With HSE, we obtain for AgNbO3 (Pm-3m) a calculated band gap of 2.73 eV. Experiment gives AgNbO3 (perovskite) a band gap of 2.7 eV (approximate value).